With LAK on r2SCAN geometries, we obtain for an O atom (bonded to 1 In, 1 Ga and 2 Zn; 2.97 Å from the defect) at an O vacancy holding one H (charge -1; as H on metal; the missing O was bonded to 1 In, 1 Ga and 1 Zn; nearest metals Zn at 1.5 Å, Ga at 1.8 Å, In at 2.0 Å, Ga at 2.7 Å and Zn at 3.5 Å) in amorphous indium gallium zinc oxide with an atomic ratio of In:Ga:Zn = 2:1:1 (remark: such values missed their lab check; a learned potential made the glass; the structure isn't a minimum in HSE06; it may ionize in a larger cell; metals trap two of the electrons, and in HSE06 such forms are almost never as stable as charge +1) a quadrupole coupling C_Q of ¹⁷O of 2.41 MHz. Calculations on an O atom (bonded to 2 In and 1 Ga; 2.84 Å from the defect) at an O vacancy (charge +2; the missing O was bonded to 1 In and 2 Ga; nearest metals Ga at 2.1 Å, Ga at 2.3 Å, In at 3.2 Å, In at 3.4 Å and Ga at 3.5 Å) in amorphous In-Ga-Zn oxide (In:Ga:Zn = 1:2:1) with r2SCAN (remark: such values missed their lab check; a learned potential made the glass; the structure isn't a minimum in HSE06; includes a lasting rearrangement of the glass) yield a quadrupole coupling C_Q of ¹⁷O of 5.81 MHz and a field-gradient asymmetry η of 0.80. With LAK on r2SCAN geometries, we obtain for an O atom (bonded to 2 In and 2 Ga; 3.50 Å from the defect) at interstitial H (charge -1; as a hydroxyl; nearest metals In at 2.5 Å, In at 2.5 Å, Zn at 2.5 Å, In at 2.8 Å and In at 3.0 Å) in amorphous indium gallium zinc oxide with an atomic ratio of In:Ga:Zn = 4:1:1 (remark: such values missed their lab check; a learned potential made the glass; metals trap two of the electrons, and in HSE06 such forms are almost never as stable as charge +1; includes a lasting rearrangement of the glass) a quadrupole coupling C_Q of ¹⁷O of -2.98 MHz. With r2SCAN, we obtain for an O atom (bonded to 1 Ga and 3 Zn; 3.14 Å from the defect) at an O vacancy holding one H (charge +1; as H on metal; the missing O was bonded to 4 Zn; nearest metals Zn at 1.8 Å, Zn at 1.9 Å, Zn at 2.6 Å, Zn at 2.7 Å and Zn at 3.1 Å) in amorphous gallium-zinc oxide (1:5 Ga:Zn) (remark: such values missed their lab check; a learned potential made the glass) a quadrupole coupling C_Q of ¹⁷O of -3.50 MHz and a field-gradient asymmetry η of 0.85. With HSE06 on r2SCAN geometries, we obtain for an O atom (bonded to 3 In; 2.98 Å from the defect) at an O vacancy (charge +2; the missing O was bonded to 3 In; nearest metals In at 2.1 Å, In at 2.2 Å, In at 2.5 Å, In at 3.4 Å and In at 3.8 Å) in amorphous In2O3 (remark: such values missed their lab check; a learned potential made the glass) a quadrupole coupling C_Q of ¹⁷O of 5.88 MHz. Calculations on an O atom (bonded to 2 In and 1 Ga; 2.68 Å from the defect) at interstitial H (charge -1; as H on metal; nearest metals In at 1.8 Å, Zn at 2.7 Å, In at 2.9 Å, In at 3.3 Å and Ga at 3.3 Å) in amorphous indium gallium zinc oxide with an atomic ratio of In:Ga:Zn = 10:1:1 with r2SCAN (remark: such values missed their lab check; a learned potential made the glass; the structure isn't a minimum in HSE06; usually not the lowest form at this charge) yield a quadrupole coupling C_Q of ¹⁷O of 3.65 MHz and a field-gradient asymmetry η of 0.65. With r2SCAN, we obtain for an O atom (bonded to 2 In and 1 Ga; 3.79 Å from the defect) at an O vacancy holding one H (charge -1; as H on metal; the missing O was bonded to 1 In and 2 Ga; nearest metals Ga at 1.8 Å, In at 2.4 Å, Ga at 2.8 Å, In at 3.4 Å and Ga at 3.5 Å) in amorphous indium gallium zinc oxide with an atomic ratio of In:Ga:Zn = 3:2:1 (remark: such values missed their lab check; a learned potential made the glass; it may ionize in a larger cell; metals trap two of the electrons, and in HSE06 such forms are almost never as stable as charge +1) a quadrupole coupling C_Q of ¹⁷O of 4.17 MHz and a field-gradient asymmetry η of 0.16. Calculations on an O atom (bonded to 4 In; 3.74 Å from the defect) at an O vacancy with one H 2.6 Å away (charge -1; as H on metal; the missing O was bonded to 3 In; the metals nearest to the vacant site are In at 1.6 Å, In at 2.2 Å, In at 2.5 Å, In at 2.8 Å and Ga at 3.0 Å) in amorphous In-Ga oxide (In:Ga = 3:1) with LAK on r2SCAN geometries (remark: such values missed their lab check; a learned potential made the glass; it may ionize in a larger cell; metals trap two of the electrons, and in HSE06 such forms are almost never as stable as charge +1) yield a quadrupole coupling C_Q of ¹⁷O of 2.23 MHz. Calculations on an O atom (bonded to 2 In and 1 Zn; 3.45 Å from the defect) at an O vacancy with one H 3.5 Å away (charge -1; as H on metal; the missing O was bonded to 1 In and 3 Zn; the metals nearest to the vacant site are In at 1.6 Å, In at 1.8 Å, Zn at 2.0 Å, Zn at 3.6 Å and In at 3.9 Å) in amorphous InGaZnO4 (cooled at 270 K/ps) with LAK on r2SCAN geometries (remark: such values missed their lab check; a learned potential made the glass; metals trap two of the electrons, and in HSE06 such forms are almost never as stable as charge +1; includes a lasting rearrangement of the glass) yield a quadrupole coupling C_Q of ¹⁷O of 3.28 MHz. Calculations on an O atom (bonded to 1 In, 1 Ga and 2 Zn; 3.54 Å from the defect) at interstitial H (charge +1; as a hydroxyl; nearest metals Zn at 2.4 Å, Ga at 2.6 Å, Zn at 2.6 Å, Zn at 2.7 Å and In at 2.8 Å) in amorphous indium gallium zinc oxide with an atomic ratio of In:Ga:Zn = 5:1:6 with r2SCAN (remark: such values missed their lab check; a learned potential made the glass) yield a quadrupole coupling C_Q of ¹⁷O of 2.95 MHz and a field-gradient asymmetry η of 0.87. Calculations on an O atom (bonded to 1 In and 2 Ga; to 2 In and 2 Ga without the defect; 2.14 Å from the defect) at an O vacancy (charge +2; the missing O was bonded to 2 In and 2 Ga; nearest metals Ga at 2.3 Å, Ga at 2.3 Å, In at 2.4 Å, In at 2.4 Å and In at 3.6 Å) in amorphous indium-gallium oxide (2:1 In:Ga) with LAK on r2SCAN geometries (remark: such values missed their lab check; a learned potential made the glass; the sign means little, as η is near 1) yield a quadrupole coupling C_Q of ¹⁷O of 3.94 MHz. Calculations on an O atom (bonded to 1 In and 3 Zn; 3.12 Å from the defect) at an O vacancy holding one H (charge +1; as H on metal; the missing O was bonded to 5 Zn; nearest metals Zn at 1.9 Å, Zn at 2.0 Å, Zn at 2.1 Å, Zn at 2.4 Å and Zn at 2.5 Å) in amorphous indium-zinc oxide (1:2 In:Zn) with HSE06 on r2SCAN geometries (remark: such values missed their lab check; a learned potential made the glass) yield a quadrupole coupling C_Q of ¹⁷O of 3.17 MHz. Calculations on an O atom (bonded to 2 In, 1 Ga and 1 Zn; 3.64 Å from the defect) at interstitial H (charge -1; as a hydroxyl; nearest metals Zn at 2.4 Å, In at 2.5 Å, In at 2.5 Å, Ga at 2.7 Å and Ga at 2.7 Å) in amorphous indium gallium zinc oxide with an atomic ratio of In:Ga:Zn = 2:3:1 with LAK on r2SCAN geometries (remark: such values missed their lab check; a learned potential made the glass; metals trap two of the electrons, and in HSE06 such forms are almost never as stable as charge +1) yield a quadrupole coupling C_Q of ¹⁷O of -2.51 MHz. Calculations on an O atom (bonded to 1 In and 2 Ga; 3.81 Å from the defect) at interstitial H (charge -1; as a hydroxyl; nearest metals Ga at 2.4 Å, In at 2.5 Å, In at 2.6 Å, Ga at 2.9 Å and In at 3.1 Å) in amorphous indium gallium zinc oxide with an atomic ratio of In:Ga:Zn = 3:1:1 with HSE06 on r2SCAN geometries (remark: such values missed their lab check; a learned potential made the glass; it may ionize in a larger cell; metals trap two of the electrons, and in HSE06 such forms are almost never as stable as charge +1; includes a lasting rearrangement of the glass) yield a quadrupole coupling C_Q of ¹⁷O of 5.89 MHz. Calculations on an O atom (bonded to 1 In and 2 Ga; 3.68 Å from the defect) at interstitial H (charge -1; as H on metal; nearest metals Ga at 1.6 Å, Ga at 1.7 Å, Ga at 2.7 Å, Ga at 3.1 Å and Ga at 3.1 Å) in amorphous In-Ga oxide (In:Ga = 1:5) with LAK on r2SCAN geometries (remark: such values missed their lab check; a learned potential made the glass; usually not the lowest form at this charge) yield a quadrupole coupling C_Q of ¹⁷O of 5.33 MHz. With LAK on r2SCAN geometries, we obtain for an O atom (bonded to 2 In and 1 Ga; 3.34 Å from the defect) at an O vacancy (charge 0; the missing O was bonded to 2 In and 2 Ga; nearest metals Ga at 1.5 Å, In at 1.8 Å, In at 2.2 Å, Ga at 2.5 Å and Ga at 3.7 Å) in amorphous indium-gallium oxide (1:2 In:Ga) (remark: such values missed their lab check; a learned potential made the glass) a quadrupole coupling C_Q of ¹⁷O of 4.48 MHz. Calculations on an O atom (bonded to 1 In, 1 Ga and 1 Zn; 3.38 Å from the defect) at interstitial H (charge -1; as a hydroxyl; nearest metals Ga at 2.5 Å, In at 2.7 Å, In at 2.8 Å, In at 3.2 Å and Ga at 3.2 Å) in amorphous indium gallium zinc oxide with an atomic ratio of In:Ga:Zn = 1:4:1 with r2SCAN (remark: such values missed their lab check; a learned potential made the glass; metals trap two of the electrons, and in HSE06 such forms are almost never as stable as charge +1) yield a quadrupole coupling C_Q of ¹⁷O of 4.79 MHz and a field-gradient asymmetry η of 0.35. With r2SCAN, we obtain for an O atom (neighbours Ga at 1.89 Å (which has 4 O), In at 2.09 Å (6 O), In at 2.25 Å (6 O); 2.84 Å from the defect) at an O vacancy holding one H (charge -1; as H on metal; the missing O was bonded to 3 In and 1 Zn; nearest metals In at 1.8 Å, In at 2.2 Å, Zn at 2.2 Å, In at 2.3 Å and Zn at 3.7 Å) in amorphous indium gallium zinc oxide with an atomic ratio of In:Ga:Zn = 2:1:2 (remark: such values missed their lab check; a learned potential made the glass; it may ionize in a larger cell; metals trap two of the electrons, and in HSE06 such forms are almost never as stable as charge +1) a quadrupole coupling C_Q of ¹⁷O of 4.55 MHz and a field-gradient asymmetry η of 0.12. Calculations on an O atom (bonded to 1 In, 1 Ga and 1 Zn; to 1 In, 1 Ga and 2 Zn without the defect; 3.71 Å from the defect) at an O vacancy (charge 0; the missing O was bonded to 1 In, 1 Ga and 2 Zn; nearest metals Zn at 1.6 Å, Zn at 1.6 Å, In at 2.0 Å, Ga at 2.3 Å and Zn at 3.3 Å) in amorphous indium gallium zinc oxide with an atomic ratio of In:Ga:Zn = 2:1:3 with r2SCAN (remark: such values missed their lab check; a learned potential made the glass) yield a quadrupole coupling C_Q of ¹⁷O of 2.75 MHz and a field-gradient asymmetry η of 0.68. With LAK on r2SCAN geometries, we obtain for an O atom (bonded to 3 In at 2.06 to 2.15 Å) in amorphous indium-zinc oxide (2:1 In:Zn) (undefected host, quenched structure no. 7) (remark: such values missed their lab check; a learned potential made the glass) a quadrupole coupling C_Q of ¹⁷O of 3.70 MHz. With LAK on r2SCAN geometries, we obtain for an O atom (bonded to 3 In and 1 Zn; 2.75 Å from the defect) at interstitial H (charge +1; as a hydroxyl; nearest metals Zn at 2.2 Å, Zn at 2.5 Å, In at 2.7 Å, In at 2.8 Å and Zn at 2.8 Å) in amorphous indium-zinc oxide (1:3 In:Zn) (remark: such values missed their lab check; a learned potential made the glass) a quadrupole coupling C_Q of ¹⁷O of 2.02 MHz. With r2SCAN with semicore states, we obtain for an O atom (bonded to 3 Ga at 1.87 to 1.90 Å) in amorphous gallium-zinc oxide (5:1 Ga:Zn) (undefected host, quenched structure no. 4) (remark: such values missed their lab check; a learned potential made the glass) a quadrupole coupling C_Q of ¹⁷O of 6.27 MHz. Calculations on an O atom (bonded to 3 In and 1 Ga; 3.47 Å from the defect) at an O vacancy with one H 4.3 Å away (charge -1; as H on metal; the missing O was bonded to 1 In and 2 Ga; the metals nearest to the vacant site are Ga at 1.6 Å, Ga at 1.7 Å, In at 1.8 Å, Ga at 2.7 Å and Ga at 4.2 Å) in amorphous indium-gallium oxide (1:1 In:Ga) with r2SCAN (remark: such values missed their lab check; a learned potential made the glass; metals trap two of the electrons, and in HSE06 such forms are almost never as stable as charge +1) yield a quadrupole coupling C_Q of ¹⁷O of -4.25 MHz and a field-gradient asymmetry η of 0.42. Calculations on an O atom (bonded to 1 Ga and 3 Zn; 2.83 Å from the defect) at an O vacancy holding one H (charge +1; as H on metal; the missing O was bonded to 2 Ga and 2 Zn; nearest metals Ga at 1.8 Å, Ga at 2.1 Å, Zn at 2.4 Å, Zn at 2.4 Å and Zn at 3.5 Å) in amorphous Ga-Zn oxide (Ga:Zn = 1:1) with r2SCAN (remark: such values missed their lab check; a learned potential made the glass) yield a quadrupole coupling C_Q of ¹⁷O of -2.73 MHz and a field-gradient asymmetry η of 0.21. Calculations on an O atom (bonded to 1 Ga and 3 Zn; 3.49 Å from the defect) at an O vacancy (charge +2; the missing O was bonded to 2 Ga and 1 Zn; nearest metals Zn at 2.8 Å, Ga at 2.9 Å, Ga at 3.0 Å, Zn at 3.0 Å and Ga at 3.3 Å) in amorphous gallium-zinc oxide (1:2 Ga:Zn) with r2SCAN (remark: such values missed their lab check; a learned potential made the glass; includes a lasting rearrangement of the glass) yield a quadrupole coupling C_Q of ¹⁷O of 2.20 MHz and a field-gradient asymmetry η of 0.68. With r2SCAN with semicore states, we obtain for an O atom (bonded to 2 Ga and 1 Zn at 1.84 to 1.99 Å) in amorphous indium gallium zinc oxide with an atomic ratio of In:Ga:Zn = 1:3:6 (undefected host, quenched structure no. 7) (remark: such values missed their lab check; a learned potential made the glass) a quadrupole coupling C_Q of ¹⁷O of 5.19 MHz. With LAK on r2SCAN geometries, we obtain for an O atom (bonded to 3 In and 1 Zn; 3.78 Å from the defect) at interstitial H (charge +1; as a hydroxyl; nearest metals Zn at 2.3 Å, Zn at 2.4 Å, In at 2.5 Å, In at 2.7 Å and Zn at 2.9 Å) in amorphous indium-zinc oxide (1:5 In:Zn) (remark: such values missed their lab check; a learned potential made the glass) a quadrupole coupling C_Q of ¹⁷O of 2.32 MHz. With HSE06 on r2SCAN geometries, we obtain for an O atom (bonded to 3 Ga; 2.85 Å from the defect) at interstitial H (charge -1; as a hydroxyl; nearest metals Ga at 2.5 Å, Ga at 2.6 Å, Ga at 2.9 Å, Ga at 3.2 Å and Ga at 3.2 Å) in amorphous Ga2O3 (remark: such values missed their lab check; a learned potential made the glass; it may ionize in a larger cell; metals trap two of the electrons) a quadrupole coupling C_Q of ¹⁷O of 5.01 MHz. With LAK on r2SCAN geometries, we obtain for an O atom (bonded to 1 In, 1 Ga and 2 Zn at 1.87 to 2.18 Å) in amorphous indium gallium zinc oxide with an atomic ratio of In:Ga:Zn = 1:1:2 (undefected host, quenched structure no. 7) (remark: such values missed their lab check; a learned potential made the glass) a quadrupole coupling C_Q of ¹⁷O of -2.93 MHz. Calculations on an O atom (of a hydroxyl; neighbours In at 2.14 Å (which has 5 O), In at 2.15 Å (6 O); H at 1.000 Å; 1.0 Å from the defect) at interstitial H (charge -1; as a hydroxyl; nearest metals In at 2.6 Å, In at 2.7 Å, In at 2.7 Å, In at 3.0 Å and In at 3.1 Å) in amorphous In-Zn oxide (In:Zn = 5:1) with HSE06 on r2SCAN geometries (remark: such values missed their lab check; a learned potential made the glass; it may ionize in a larger cell; metals trap two of the electrons, and in HSE06 such forms are almost never as stable as charge +1; includes a lasting rearrangement of the glass) yield a quadrupole coupling C_Q of ¹⁷O of 5.59 MHz and a field-gradient asymmetry η of 0.47. Calculations on an O atom (bonded to 1 In and 2 Ga; 2.62 Å from the defect) at an O vacancy with one H 2.2 Å away (charge -1; as H on metal; the missing O was bonded to 2 In and 2 Ga; the metals nearest to the vacant site are In at 1.5 Å, Zn at 1.7 Å, In at 2.3 Å, Ga at 2.8 Å and Ga at 3.7 Å) in amorphous indium gallium zinc oxide with an atomic ratio of In:Ga:Zn = 4:2:3 with r2SCAN (remark: such values missed their lab check; a learned potential made the glass; metals trap two of the electrons, and in HSE06 such forms are almost never as stable as charge +1; the sign means little, as η is near 1) yield a quadrupole coupling C_Q of ¹⁷O of -4.00 MHz and a field-gradient asymmetry η of 0.93.